bixbyite In2O3 (Ia-3), interstitial O, charge +2, C1 symmetry, local vibrational mode: the highest of 2 | RPBE at r2SCAN's lattice (remark: its lab check passed, but had no case like this) | harmonic vibrational frequency 863 cm^-1
monoclinic hafnium dioxide, interstitial H neighboring substitutional Ba on the Hf site (H_i–Ba_Hf), charge -3, C1 symmetry, local vibrational mode: the 3rd highest of 3 | PBEsol at r2SCAN's lattice (remark: may depend on the cell's size and k-points) | harmonic vibrational frequency 925 cm^-1
tungstenite (tungsten disulphide) (P63/mmc, hexagonal), interstitial H neighboring a S vacancy defect (H_i–Vac_S), 2H polytype, at the measured lattice, charge +1, C3v symmetry, local vibrational mode: the 2nd highest of 2, 2-fold degenerate | RPBE | harmonic vibrational frequency 823 cm^-1
β-Si3N4(0001) with NH2 and NH coverages of 6.0 and 6.0 nm⁻², band of the N-H stretch of weakly hydrogen-bonded NH bonded to two Si (2 modes per cell) at the reacting site before the step N-H* + Si(nPr)Cl3 → N-Si(nPr)Cl2* + HCl, in-plane cell area of 1.5 nm² | GGA-PBEsol (remark: such values missed their lab check in r2SCAN+rVV10) | intensity-weighted band center in the harmonic approximation 3162 cm^-1
otherwise clean Si(001)-2×1, band of the Ge-Cl stretch of Cl bonded to Ge (one mode per cell) at the reacting site before the step H* + Cl* → HCl(g) (at the two atoms of one dimer (Si-H and Ge-Cl)), 2.4 nm² cell | r2SCAN+rVV10 | harmonic frequency 382 cm^-1 | harmonic frequency ω of the deuterated analog (D for H) 381 cm^-1
amorphous SiO2 with 4.1 OH per nm², band of the bend of CH bonded to two C and Hf (the 4th highest in wavenumber of 5 such; 2 modes per cell) at the reacting site before the step O-H* + O-Hf(C5H5)(NMe2)2* → (O)2Hf(C5H5)(NMe2)* + HNMe2 (earlier: HfCp(NMe2)3 binds at O-H and loses NMe2 as HNMe2), 1.5 nm² cell | GGA-PBEsol (remark: such values missed their lab check in r2SCAN+rVV10; one small patch, and a learned potential made the glass) | intensity-weighted band center in the harmonic approximation 886 cm^-1
4H-carborundum, interstitial N neighboring substitutional N on the C site (N_i–N_C), 4H polytype, charge 0, Cs symmetry, local vibrational mode: the highest of 5, shared by the defect's N and N | RPBE at r2SCAN's lattice | harmonic vibrational frequency 1208 cm^-1
alpha-aluminium oxide, interstitial H neighboring substitutional Y on the Al site (H_i–Y_Al), charge +1, C1 symmetry, local vibrational mode: the 2nd highest of 3, a bend or wag of H across its bond to O | HSE06 at r2SCAN's lattice | harmonic vibrational frequency 1256 cm^-1
wurtzite GaN (P63mc), As on N's site next to interstitial H, charge -1, Cs symmetry, local vibrational mode: the 2nd highest of 3 | HSE06 at r2SCAN's lattice | harmonic vibrational frequency 1363 cm^-1
indium gallium zinc oxide (P2/m, monoclinic), substitutional Si on the Ga site neighboring substitutional Si on the Ga site (Si_Ga–Si_Ga), Ga and Zn ordered in rows, charge +2, Ci but nearly C2h symmetry, local vibrational mode: the 6th highest of 8 | r²SCAN (remark: its lab check passed, but had no case like this) | harmonic vibrational frequency 827 cm^-1 | ω_harm (both defect Si atoms as ³⁰Si instead of ²⁸Si) 820 cm^-1
monoclinic ZrO2 (P21/c), C on O's site next to Mg on Zr's site, charge +2, at a 3-fold site of O, C1 symmetry, local vibrational mode: the highest of 3, mainly a stretch of O-C | HSE06 at r2SCAN's lattice (remark: its lab check passed, but had no case like this) | harmonic vibrational frequency 1346 cm^-1
otherwise H-passivated (110) surface of Ge, band of the antisymmetric Si-H stretch of SiH3 bonded to Si (one mode per cell) at the reacting site after the step Si2H6(g) → Si2H5* + H* (at two bonded surface atoms (bare Ge and bare Ge)), in-plane cell area of 1.4 nm² | rev-vdW-DF2 (remark: the product may have lower forms) | harmonic frequency 2158 cm^-1
gaseous GaH(OH), name: hydrido(hydroxo)gallium | ωB97X-D3(BJ) | harmonic normal-mode frequency no. 1 of 6 counted from the lowest 433 cm^-1 | harmonic normal-mode frequency no. 2 of 6 counted from the lowest 526 cm^-1 | harmonic normal-mode frequency no. 3 of 6 counted from the lowest 674 cm^-1 | harmonic normal-mode frequency no. 4 of 6 counted from the lowest 798 cm^-1 | harmonic normal-mode frequency no. 5 of 6 counted from the lowest 1822 cm^-1 | harmonic normal-mode frequency no. 6 of 6 counted from the lowest 3912 cm^-1
gaseous CrO2F⁻, triplet, anion of: fluorodioxochromium | ωB97X-D3(BJ) | harmonic normal-mode frequency no. 1 of 6 counted from the lowest 196 cm^-1 | harmonic normal-mode frequency no. 2 of 6 counted from the lowest 221 cm^-1 | harmonic normal-mode frequency no. 3 of 6 counted from the lowest 312 cm^-1 | harmonic normal-mode frequency no. 4 of 6 counted from the lowest 590 cm^-1 | harmonic normal-mode frequency no. 5 of 6 counted from the lowest 989 cm^-1 | harmonic normal-mode frequency no. 6 of 6 counted from the lowest 994 cm^-1